Computed values

Crystal	Space group	Case	Theory	Remark	Result
low-cristobalite SiO2(101) carrying 4.9 single (Q³) SiOH groups per 100 Å²	-	reaction O-H* + Ta(OEt)5 → O-Ta(OEt)4* + EtOH (first ligand exchange), calculated in a cell of 1.63 square nanometers	HSE06-D3(BJ)//r2SCAN+rVV10	not checked against measurements	E_ads before reaction (negative = bound) -1.64 eV; reaction energy from separated reactants to separated products -1.08 eV; final-state energy with the by-product desorbed, referenced to the isolated reactants (best site found) -1.49 eV; energy change on going from infinitely separated reactants to surface-bound products, before any desorb -2.09 eV; E_des of the gas-phase product 1.01 eV
monoclinic gallium sesquioxide	-	Be at the Ga position adjacent to C at the O position, most favourable atomic arrangement for each defect charge	DD-r2SCAN	the pair may not be bound; not checked against measurements	algebraically smallest eigenvalue of Pij, the elastic dipole tensor, in the -1 charge state with EF at the valence-band edge (positive if the crystal expands) -14.6 eV; middle of the three eigenvalues of the elastic dipole P, charge state q = -1, Fermi level pinned at the VBM, P > 0 for expansion 3.3 eV; P1 in the -1 charge state for EF = Ev (elastic dipole principal values ordered P1 ≥ P2 ≥ P3, positive for dilatation of the crystal) 4.9 eV
α-In2Se3-type monolayer of AlGaSe3 (Se-Al-Se-Ga-Se from the bottom)	-	polar initial geometry, 4-coordinated metal lower and 6-coordinated metal upper, then relaxed	DFT-r2SCAN	not checked against measurements; another form is lower than the polar one	lattice constant 3.787 Å; distance between the top and bottom atomic planes 6.25 Å; central-anion displacement above the metal mid-height 0.335 Å; P_2D (out of plane, positive upward) -12.43 pC/m; out-of-plane electrostatic potential difference Δφ, vacuum above minus below -1.404 V
orthorhombic hafnium(IV) oxide	Pca21	F at the O position adjacent to F at the O position, charge -1, spin 1/2, on the O site with 3 Hf at a mean 2.10 Å and the O site with 4 Hf at a mean 2.18 Å, about C1 symmetry, nucleus: F with 3 Hf at 2.12 to 2.30 Å, 1 F at 2.24 Å and 2 O at 2.32 to 2.43 Å, part of the defect, 3.28 Å from the atom with the most spin	DFT-HSE06	this charge is never the stable one; the electron may be partly the host's own; in a test radical the isotropic part was over 25% off the all-electron value	isotropic part of the fluorine-19 hyperfine coupling 71.5 MHz; anisotropic ¹⁹F hyperfine constant b (A∥ = a + 2b) 11.4 MHz
triclinic ordered GeSe0.75S0.25	P-1	P at the S position, alloy with ordered site occupancies	r2SCAN+rVV10	-	minimum P–Ge interatomic distance in charge state -1 2.44 Å; off-center displacement of P (charge state -1) 0.15 Å
the reactant complex of the gas-phase ligand exchange ZrH3Cl + BH3 → ZrH4 + BH2Cl	-	singlet	PBE0-D3(BJ)//ωB97X-D3(BJ)	not checked against measurements	ΔH_298 with respect to the isolated reactants -262.0 kJ/mol
P42/nmc-phase HfO2 whose cation sites are 6.25% Ba and whose O sites are 3.12% vacant, the vacancies compensating the dopant	-	Hf30Ba2O62 SQS supercell, one configuration, matched to the polar phase's (111) plane at +2% biaxial strain, own lowest-energy orientation	r2SCAN+rVV10	not checked against measurements; the tetragonal cell is distorted, and is tetragonal only on average	one third of the trace of the optical dielectric tensor 4.63
clean Al(111)	-	band of the C-O stretch of CO bonded to Al (mixed with the C-O stretch of CO bonded to Ru; one mode per cell) at the reacting site after the step Ru(dmbd)(CO)3 → Ru(dmbd)(CO)2* + CO* (dmbd = 2,3-dimethylbutadiene), cell covering 1.1 square nanometres	rev-vdW-DF2	not checked against measurements; the product may have lower forms	integrated IR absorption intensity per cell, polarised along the surface normal 15 km/mol
glassy Hf2Si2O5N2	-	reaction Hf-O + NH3 → Hf-NH2 + H-O of one molecule with one Hf-O bond, lowest value found among bonds of this type	rev-vdW-DF2 on r2SCAN+rVV10 geometries	barely checked against measurements; a learned potential made the glass; probably about 0.2 eV too low, to judge by coupled cluster on molecules; the search is unsure in glasses with a metal; includes a lasting rearrangement of the glass	transition-state energy relative to the gas-phase molecule and pristine glass -0.17 eV
the reaction HfH(cyclo[CCHCHCHCH])Cp(NH)Cl* → HfH(cyclo[CCHCHCHCH])Cp(NH)* + Cl* on Hf/N-terminated HfN(100)	-	-	RPBE//rev-vdW-DF2	-	transition-state energy relative to the adsorbed reactant 0.13 eV
monoclinic zirconium(IV) oxide	P21/c	Ga at the Zr position, charge 0, spin 1/2, about C1 symmetry, nucleus: O with 1 Ga at 1.91 Å and 2 Zr at 2.03 to 2.15 Å, 2.74 Å from the atom with the most spin	DD-PBE0 on HSE06 geometries	a lower, rearranged state exists	a_iso(¹⁷O) -3.57 MHz; anisotropic ¹⁷O hyperfine coupling constant b (A∥ = a + 2b) -4.06 MHz; nuclear quadrupole coupling constant of ¹⁷O -2.30 MHz; N↑ − N↓ in the atom's Voronoi cell 0.021 electrons
CuAu-type In0.5Ga0.5As	-	As-site vacancy adjacent to H in an interstitial position, In and Ga in alternate (001) planes (the real alloy is mostly random), charge +2, C2v symmetry, local vibrational mode: the highest of 3, an asymmetric In-H-In stretch	PBEsol at r2SCAN's lattice	the structure may be metastable in r2SCAN; rough, as the stretch pulls hard on its neighbours	vibrational wavenumber in the harmonic approximation using a cell with 64 sites and a single k point 940 1/cm
vapor-phase ligand metathesis of SnCl4 with SiF4 giving SnCl3F and SiClF3	-	-	ωB97X-D3(BJ)	-	reaction entropy change ΔS at 298 K and a pressure of 1 bar 25.8 J/(mol K); ΔZPVE from reactants to products -1.4 kJ/mol
elementary step CHCNH* → CHCN* + H* at the Co/Si-terminated (110) surface of CoSi2	-	-	rev-vdW-DF2	this method missed its lab check	transition-state energy relative to the adsorbed reactant 0.92 eV
cubic gold	Fm-3m	S_Au at the ISF on the (111) plane	r2SCAN (VASP)	this method missed its lab check; a lower structure may be missing	change in fault energy per 1% of sites, estimated for a dilute random solid solution -7.7 mJ/m²
Al(iPr-amd)Cl2 adsorbed on Al-terminated NiAl(100)	-	iPr-amd: N,N'-diisopropylacetamidinate	detailed balance with unit sticking on rev-vdW-DF2	this method missed its lab check on binding energies	log₁₀ of the desorption rate coefficient in s⁻¹ at 200 °C -7.1; log₁₀ of the desorption rate coefficient in s⁻¹ at 300 °C -2.2; log₁₀ of the desorption rate coefficient in s⁻¹ at 400 °C 1.2
Ga adatom on W(100)	-	-	transition-state theory on PBEsol with r2SCAN+rVV10's prefactor	the same calculation in r2SCAN+rVV10 missed its lab check on barriers	k_hop per path along the easiest direction (T = 25 °C) 1.9e-09 s⁻¹; k_hop per path along the easiest direction (T = 100 °C) 3.9e-05 s⁻¹; k_hop per path along the easiest direction (T = 250 °C) 3.2 s⁻¹; k_hop per path along the easiest direction (T = 400 °C) 1700 s⁻¹
unsupported ultrathin film of rutile-phase GeO2 (P42/mnm) consisting of 6 cation planes parallel to (101)	-	2×1 slab, coverage of 2 NH3 per 46 Å² on each face	one-shot HSE06 on r2SCAN+rVV10 orbitals and geometries	not checked against measurements; sensitive to the arrangement of H; the k-mesh can miss a band edge	ionization energy averaged over both surfaces 6.72 eV; electron affinity referenced to the mean vacuum level of the two surfaces 3.04 eV; calculated Eg (counting any surface states) 3.7 eV
cubic elemental rhodium	Fm-3m	ledge along [1-12] on the (110)-oriented surface, 6-fold coordinated Rh atom (neighbors within 3.20 Å) on the stepped (11 9 -1) surface with 10.9 Å wide terraces and unreconstructed single-layer steps	DFT-PBEsol	-	outward displacement from the bulk position normal to the vicinal surface -0.16 Å; mean signed deviation of bond lengths from their bulk values -3.0 %; occupied d-band center relative to the Fermi level -2.24 eV
surface reaction Ti(CH3)Cl3(a) → TiCl3(a) + CH3(a) on Al-terminated Al3Ti(110) with H preadsorbed at 17.1 atoms nm⁻²	-	1.4 nm² of surface per periodic cell	RPBE//rev-vdW-DF2	the saddle has no imaginary mode on a rigid slab; the layer rearranges into a higher form than its reference, and a lower one may exist; the search may have missed a lower arrangement of the layer; any barrier to entering the layer is left out	transition-state energy referenced to the vapor-phase reactant 0.41 eV
corundum (aluminum(III) oxide)	-	Zn at the Al position adjacent to Zr at the Al position, defect charge +1, electron spin 1/2, point symmetry ~C1	DFT-HSE06	-	net unpaired spin on all aluminum atoms combined -0.02 electrons; net unpaired spin on all oxygen atoms combined 1.00 electrons; net unpaired spin on all zinc atoms combined 0.02 electrons; net unpaired spin on all zirconium atoms combined 0.00 electrons
amorphous InGaZnO4	-	O atom (bonded to 1 Ga and 2 Zn; 2.86 Å from the defect) at an O vacancy with one H 4.0 Å away (charge -1; as H on metal; the missing O was bonded to 1 In, 1 Ga and 1 Zn; the metals nearest to the vacant site are Ga at 1.4 Å, In at 1.7 Å, Zn at 2.2 Å, Zn at 3.3 Å and In at 3.5 Å)	HSE06 on r2SCAN geometries	such values missed their lab check; a learned potential made the glass; metals trap two of the electrons, and in HSE06 such forms are almost never as stable as charge +1	¹⁷O quadrupole coupling constant (C_Q) 5.87 MHz
amorphous GaZnO_x (Ga/Zn = 1/1)	-	O atom (bonded to 1 Ga and 2 Zn; 3.42 Å from the defect) at an O vacancy with one H 3.9 Å away (charge -1; as H on metal; the missing O was bonded to 3 Ga; the metals nearest to the vacant site are Ga at 1.3 Å, Ga at 1.5 Å, Zn at 1.8 Å, Zn at 3.2 Å and Zn at 3.3 Å)	DFT-r2SCAN	such values missed their lab check; a learned potential made the glass; metals trap two of the electrons	¹⁷O quadrupole coupling constant (C_Q) 3.83 MHz; EFG asymmetry parameter η 0.51
RuCl3 adsorbed on Ru/Si-terminated CsCl-type RuSi(110) precovered with 14.4 Si per nm²	-	0.97 nm² cell	RPBE//rev-vdW-DF2	the same calculation in rev-vdW-DF2 missed its lab check on clean surfaces; the surface itself rearranges; the layer rearranges into a higher form than its reference, and a lower one may exist; an adsorbed state may be short-lived	adsorption energy (negative values indicate binding) -3.97 eV; shift in adsorption energy vs. the clean surface (positive if weaker) -1.19 eV
hydrogen-terminated germanium (100) in the 2×1 reconstruction (one H at each end of every dimer)	-	recoil ejection of GeH from the surface, whole-group recoil of GeH (3 Ge-Ge bonds to the surface, Ge depth 1.45 Å below the highest atom), polar angle 25° from the outward normal, random unblocked azimuth, 1.28 nm² cell, 0 K	r2SCAN+rVV10 on r2SCAN geometries	the same calculation in r2SCAN missed its lab check on differences between elements' cohesive energies	single-point removal energy of neutral GeH with no geometry optimization 6.01 eV
a shorted capacitor of wurtzite AlN (0001) between Ru(0001) electrodes	-	8 cation planes thick, hcp Ru strained to fit the film, abrupt single-domain model, with 1 N added for each outermost cation at its top interface, polarized away from the top interface, planes counted from the interface that the polarization points away from	r2SCAN+rVV10	not checked against measurements	layer-resolved density of states at EF for cation layer 1 0.0066 per eV per cation; layer-resolved density of states at EF for cation layer 2 0.0014 per eV per cation; layer-resolved density of states at EF for cation layer 3 0.00013 per eV per cation; layer-resolved density of states at EF for cation layer 4 2.5e-05 per eV per cation; layer-resolved density of states at EF for cation layer 5 6.7e-05 per eV per cation; layer-resolved density of states at EF for cation layer 6 0.00047 per eV per cation
the gas-phase dissociative electron attachment e⁻ + Cu(thd)2 → Cu(thd)⁻ + thd	-	thd: 2,2,6,6-tetramethyl-3,5-heptanedionato	B2GP-PLYP-D3(BJ)//ωB97X-D3(BJ)	not checked against measurements	0 K thermochemical threshold energy 2.47 eV
amorphous GaZnO_x (Ga/Zn = 2/1)	-	O atom (bonded to 3 Ga; 3.80 Å from the defect) at interstitial H (charge +1; as a hydroxyl; nearest metals Ga at 2.2 Å, Ga at 2.4 Å, Ga at 2.6 Å, Ga at 3.1 Å and Zn at 3.3 Å)	LAK on r2SCAN geometries	such values missed their lab check; a learned potential made the glass	¹⁷O quadrupole coupling constant (C_Q) 5.58 MHz
clean GaAs(110)	-	F atom (bonded to Ga of the surface) of reacted ClF3 (split into Cl (on As), F (on As) and 2 × F (on Ga)), surface coverage 0.74 nm⁻²	HSE06 ΔSCF on r2SCAN+rVV10 geometries	not checked against measurements; other products may be lower	F 1s CLS relative to gas-phase ClF3 (F bonded to Cl, averaged over 3 atoms) -4.48 eV
clean (101)-oriented anatase-type TiO2 surface	-	F atom (bonded to Xe, and to Ti of the surface) of intact adsorbed XeF2, surface coverage 0.86 nm⁻²	HSE06 ΔSCF on r2SCAN+rVV10 geometries	its lab check passed, but had no case like this; at best metastable, as a reacted form is lower; less sure, as electrons probably drifted into a level that the hole pulls down	EB(F 1s) (adsorbate-free surface E_vac = 0, calibrated to one experimental line) 691.03 eV
gaseous InMe2(PH3)	-	name: dimethyl(phosphine)indium	binary-encounter-Bethe (BEB) theory on G0W0 levels//ωB97X-D3(BJ)	not checked against measurements	peak position of the electron-impact ionization cross section 66 eV
hexagonal zirconium boride	P6/mmm	Ta diffusion via vacancies, substituting for Zr, as a complex with a vacant Zr site	optB86b-vdW on r2SCAN geometries	not checked against measurements; may not be converged with the cell's size	solute–vacancy binding enthalpy at 0 K (positive when the pair is bound) 0.36 eV